First-principles data

Crystal  Symmetry  System  Theory  Result
WGe2  I4/mmm  -0.5% biaxial strain in the (100) plane  PBE  calculated band gap Eg 0.00 eV
ordered Hf₀.₅Ti₀.₅N  P4/mmm, #123  -  LDA  bulk modulus B0 308 GPa
In₃As₂Sb  P3m1, #156  ε_[112̄0] = +1.5%, uniaxial  revPBE  calculated band gap Eg 0.00 eV
ordered FeSe₀.₅S₀.₅  Pmc2₁, #26  -  PBEsol  V/N 12.8 Å3/atom